First-principles data

B<sub>2</sub>AsP (P3m1), (1,1) superlattice by DFT (PBEsol) → mean lattice thermal conductivity at 300 K 345.0 W/(m K), lattice thermal conductivity across the c axis at 300 K 401.5 W/(m K), lattice thermal conductivity along the c axis at 300 K 231.9 W/(m K), mean lattice thermal conductivity at 300 K with a single isotope of each element 368.0 W/(m K)
In2CO (I-42d) by SCAN (remark: doubtful: the gap is so narrow that the bands may be crossed or inverted) → calculated band gap 0.06 eV
SiSnO<sub>4</sub> (P2<sub>1</sub>/c) by PET-OMat-S (machine-learned potential) → mean lattice thermal conductivity at 300 K 7.775 W/(m K), mean lattice thermal conductivity at 300 K with a single isotope of each element 7.900 W/(m K)
Ti6InGe (P-6m2) by MS2 → calculated band gap 0.00 eV
AgLiZnTe<sub>2</sub> (P3m1) by optB86b-vdW → formation energy -0.39 eV per atom
SrSnF6 (Fm-3m) by DFT-LDA (remark: doubtful) → hole mass (harmonic mean over directions) 5.404 m_e
BaCa<sub>3</sub>SbTe<sub>2</sub>Cl (Immm) by r2SCAN+D4 (remark: doubtful: it includes the strain energy of another functional's geometry) → formation energy -1.85 eV per atom
Hf<sub>2</sub>SiGeO<sub>8</sub> (I-4m2) by HSE06 hybrid DFT → formation energy -2.98 eV per atom
Ti<sub>4</sub>Zn (I4/mmm) by SevenNet-l3i5 (machine-learned potential) → elastic constant C44 29.12 GPa, Poisson's ratio (Hill average) 0.438, longitudinal speed of sound in a polycrystal 5.159 km/s, transverse speed of sound in a polycrystal 1.715 km/s, elastic Debye temperature 227.1 K
Ga<sub>4</sub>P<sub>3</sub>N (R3m) by r2SCAN meta-GGA → lowest optical phonon at the zone centre (negative if imaginary) 68.34 cm⁻¹
SrMg<sub>2</sub>O<sub>3</sub> (Immm) by GAM → calculated band gap 3.34 eV
InGa<sub>3</sub>P<sub>4</sub> (Pmm2) by r2SCAN meta-GGA → volume 21.5 Å³ per atom
Hf<sub>2</sub>TaNb<sub>3</sub>N<sub>6</sub> (R32) by WC → density of states within about 0.4 eV of the Fermi level 0.316 states/eV per atom
TiCrNiAl (F-43m), +1.2% uniaxial strain along [001] by HSE06 hybrid DFT → volume 14.1 Å³ per atom
Ni<sub>2</sub>SnSb (P-6m2), (0001) plane strained biaxially by +1.2% by r2SCAN meta-GGA → density of states within about 0.2 eV of the Fermi level 0.478 states/eV per atom, mean Fermi velocity 6.809 10⁵ m/s, Drude plasma energy (mean over directions) 6.378 eV, Drude plasma energy (in the basal plane) 7.057 eV, Drude plasma energy (along c) 4.734 eV, resistivity times mean free path, ρλ (mean over directions) 9.735 10⁻¹⁶ Ω m²
Ga<sub>3</sub>TeSe<sub>2</sub> (Cm), (001) plane strained biaxially by -1% by rVV10 → volume 27.3 Å³ per atom
Ti<sub>3</sub>Mo (Amm2) by r2SCAN meta-GGA → formation energy -0.01 eV per atom
Nb2WAl3 (R-3m) by DFT-LDA → density of states within about 0.2 eV of the Fermi level 0.642 states/eV per atom
HfPtSi (Imm2) by MACE-MPA-0 (machine-learned potential) → formation energy -1.06 eV per atom
AsSeCl (P3m1), at 1 GPa by DSH → calculated band gap 1.77 eV
CaInAlCl<sub>5</sub>F (P1) by DFT-LDA → volume 23.4 Å³ per atom
Ta<sub>2</sub>AlC (R3m) by r2SCAN meta-GGA → density of states within about 0.2 eV of the Fermi level 0.304 states/eV per atom, mean Fermi velocity 6.111 10⁵ m/s, Drude plasma energy (mean over directions) 5.073 eV, Drude plasma energy (in the basal plane) 5.964 eV, Drude plasma energy (along c) 2.466 eV, resistivity times mean free path, ρλ (mean over directions) 13.80 10⁻¹⁶ Ω m²
BiCuO<sub>2</sub> (P6<sub>3</sub>/mmc) by DFT-LDA → shear modulus (Hill average) 18.23 GPa, Young's modulus (Hill average) 51.98 GPa, elastic constant C11 144.2 GPa, elastic constant C12 78.49 GPa, elastic constant C13 106.8 GPa
Li<sub>2</sub>H<sub>6</sub>PtO<sub>6</sub> (P-3) by optB86b-vdW (remark: doubtful: it includes the strain energy of another functional's geometry) → formation energy -1.24 eV per atom
CaMgLaAg (F-43m) by r2SCAN+rVV10 → formation energy -0.15 eV per atom
Ca<sub>2</sub>LaP<sub>2</sub> (R-3m) by rVV10 → lowest optical phonon at the zone centre (negative if imaginary) 94.91 cm⁻¹
GaAlBN3 (Imm2) by DFT-LDA (remark: doubtful: it includes the strain energy of another functional's geometry) → formation energy -1.07 eV per atom
W<sub>2</sub>AlC (P6<sub>3</sub>/mmc), (10-10) plane strained biaxially by -2.25% by mBEEF → volume 12.6 Å³ per atom
MgYZn<sub>2</sub>Pb (I-4m2) by AM05 (remark: without LO-TO splitting) → highest zone-center phonon 292 cm⁻¹
InWN<sub>3</sub> (R3c) by r2SCAN meta-GGA → static dielectric constant 34.6
AgCu2AsSe4 (I-42m), on the lattice of AgCu2AsS4 by r2SCAN meta-GGA (remark: doubtful: the gap is so narrow that the bands may be crossed or inverted) → calculated smallest direct gap 0.173 eV
Pd<sub>2</sub>Ag<sub>2</sub>Al (I4/mmm) by MS-PBEl → volume 15.4 Å³ per atom